First-principles data

HSE06 gives a Rh dopant on a Hf site (Rh_Hf) in monoclinic hafnium(IV) oxide in No. 14 (charge -2, spin 1/2, about C1 symmetry, nucleus: O with 3 Hf at 2.08 to 2.14 Å, 2.54 Å from the atom with the most spin) an isotropic ¹⁷O hyperfine coupling a of -37.6 MHz, an axial ¹⁷O hyperfine coupling b (A∥ = a + 2b) of -4.74 MHz, a net spin on the atom (in its Voronoi cell) of 0.038 electrons, a net s spin on the atom (in its PAW sphere) of 0.004 electrons and a net p spin on the atom (in its PAW sphere) of 0.021 electrons.
PBEsol on HSE06 geometries gives Ca on Al's site next to F on O's site in alpha-Al2O3 in R-3c (charge -1, spin 1/2, about C1 symmetry, nucleus: O with 4 Al at 1.86 to 2.02 Å, 2.02 Å from the atom with the most spin) (remark: this charge is never the stable one) an isotropic ¹⁷O hyperfine coupling a of -64.3 MHz, an axial ¹⁷O hyperfine coupling b (A∥ = a + 2b) of -4.27 MHz, a quadrupole coupling eQVzz/h of ¹⁷O of 2.24 MHz and a net spin on the atom (in its Voronoi cell) of 0.036 electrons.